Simulation summary

PBEsol gives K2NiF4-type TiSr₂O₄ (at 8 GPa) (remark: doubtful) a mean electron effective mass of 0.56 electron masses.
PBE gives Al₂Ga₆NP₇ (space group Pm, #6) (+1.6% biaxial strain in the (100) plane) a mean electron effective mass of 0.13 electron masses.